DFT results

When MoSeTe (P3m1) is calculated with DFT (PBE), the calculated minimum direct band gap is 0.708 eV.

When TaNb (P4/mmm) (using the HfTa cell parameters) is calculated with AM05 (remark: without LO-TO splitting), the maximum zone-center phonon frequency (no LO-TO splitting) is 153 1/cm.